Calculated properties

Calculations on Sr substituting for Ba in BaPtSi3 (I4mm) (1 in 5) with r²SCAN yield a density of states within about 0.4 eV of the Fermi level of 0.306 states/eV per atom.
Calculations on a H_i^{0} center in rhombohedral Na3K2F5 (R-3m, no. 166) (30-atom cell) with GGA-PBEsol yield a largest shift of a host atom of 0.146 Å.
With r²SCAN, we obtain for a Li_i^{0} center in rutile-type cobalt(II) fluoride (under -1.6% of biaxial strain in the (001) plane, 24-atom cell) a net spin moment of the cell of 23 μB and a largest spin moment on one atom of 2.534 μB.
With PBE0, we obtain for 3C-germanium carbide a calculated band gap of 3.29 eV.
Calculations on Ba2AlAs (Amm2) with GGA-PBE yield a volume of 34.3 Å³ per atom.
With GGA-PBEsol, we obtain for an O_N center (next to 3 Si) in rhombohedral Ge3Si3N8 (R3, no. 146) (1 in 16) a lattice constant a of 9.439 Å, a lattice constant c of 5.772 Å, a mean distance from the doped site to its 3 nearest neighbours of 1.879 Å and a change in volume per atom of 1.585 %.
With HSE06@PBE, we obtain for the (110) surface of Li4NH (I41/a) (5.1 Å film) an ionization potential of 4.14 eV.
With GGA-PBEsol, we obtain for the (10-10) wurtzite zinc selenide surface (P6_3mc, no. 186) (10.3 Å film) an electron affinity of 3.95 eV. Measurements on ZnSe (F-43m) find an electron affinity of 4.09 eV (approximate value).
With rVV10, we obtain for the (110) rock-salt titanium nitride surface (9.0 Å film) (remark: doubtful: it includes the strain energy of another functional's geometry) a surface energy of 2.91 J/m².
With PBE+D3(BJ), we obtain for the (10-10) surface of wurtzite AlN (P63mc) (5.4 Å film) an electron affinity of 3.02 eV. As measured, AlN (P63mc) has an electron affinity of 1.9 eV.
Calculations on a W_Nb center in tetragonal K2TaNbO6 (P4/mmm, no. 123) (1 in 4) with GGA-PBE (remark: doubtful) yield a net spin moment of the cell of 0.234 μB and a largest spin moment on one atom of 0.028 μB.
Calculations on the (001) beta-stannous fluoride surface (16.5 Å film) with GGA-PBE (remark: doubtful: it includes the strain energy of another functional's geometry) yield a surface energy of 0.00 J/m².
With GGA-PBEsol, we obtain for a V_Mo^{0} center (site 2 of 2) in trigonal Ta2Mo2SSe7 (P3m1, no. 156) (36-atom cell, from the pure elements) (remark: doubtful: it includes the strain energy of another functional's geometry) a formation energy of 5.33 eV.
Calculations on a nanosheet of orthorhombic Mo2SSe3 (Pmn2_1, no. 31) (1 layer) with GGA-PBEsol yield a calculated smallest direct gap of 1.601 eV.
Calculations on hexagonal HfRhGe (P-62m, no. 189) with GGA-PBEsol yield a density of states within about 0.4 eV of the Fermi level of 0.584 states/eV per atom.
With LDA, we obtain for the (001) monoclinic scandium aluminate surface (C2/m, no. 12) (12.8 Å film) an ionization potential of 6.43 eV.